Simulation summary

α-cristobalite SiO2(101) with 4.9 single silanols per nm², band of the O-H stretch of weakly hydrogen-bonded OH bonded to Si (3 modes per cell) at the reacting site after the step O-SiMe3* + SiCl4 → O-SiCl3* + SiMe3Cl (earlier: SiMe3(NMe2) binds at O-H and loses NMe2 as HNMe2), 1.6 nm² cell by r²SCAN+rVV10 (remark: such values missed their lab check in r2SCAN+rVV10; the product may have lower forms; rough for a hydrogen-bonded group) → anharmonic frequency (Morse estimate) 3565 cm-1